Calculated properties

* Mg2PtAl (P63/mmc), (0001) surface, 12.9 Å film: DFT (PBEsol) electronic DOS in a window of about ±0.2 eV centered on the Fermi energy 0.313 states/eV per atom
* orthorhombic InGaPSb(100) slab (#25), 18.9 Å film: r2SCAN+rVV10 specific surface energy 0.5 J/m²
* tetragonal RbMnSe2 (#119): PBEsol+DMFT largest persistent d-electron local moment in the paramagnet 3.742 μB, max. instantaneous d moment 3.915 μB
* ScBr3 (R-3): r2SCAN+D3(BJ) length of lattice vector a 6.668 Å, cell length c 18.82 Å, calculated density 3.914 g/cm3, ⟨dNN⟩ 2.646 Å, average layer-to-layer distance 6.272 Å; vs experiment: a = 6.643, c = 18.765 Å (FeCl3 type), density 3.914 g/cm³
* RuO2 (Pa-3), Gd substituting for Ru, 1 in 8: DFT (PBEsol) length of lattice vector a 4.907 Å, average of the 6 shortest interatomic distances from the doping site 2.234 Å, volume change per atom 5.686 %
* tetragonal ZrNbGa(100) slab (#139), 9.6 Å film: DFT (PBEsol) specific surface energy 2.3 J/m²
* monoclinic zirconium(IV) fluoride (ZrF4) (#14), (001) surface plane, 15.3 Å film: DFT (PBEsol) specific surface energy 0.6 J/m²
* tetragonal Zr2Pt3PdSi4 (#115), neutral Pd vacancy (VPd), 40-atom cell, from the pure elements: HSE06 hybrid DFT (remark: doubtful: it includes the strain energy of another functional's geometry) energy of formation 1.7 eV
* trigonal Ga6Al2N7P (#156), As-on-N substitution (AsN) (site 3 of 7), 3.57% As: HSE06 hybrid DFT electronic DOS in a window of about ±0.4 eV centered on the Fermi energy 0.028 states/eV per atom
* Ba2ZnAl (R3m): DFT (PBEsol) bulk modulus 13 GPa
* HfPd5In4 (P4/mmm): HSE12s calculated Eg 0.0 eV
* tetragonal TaTiRu4Rh2Al4 (#107): r2SCAN meta-GGA ΔEf -0.9 eV per atom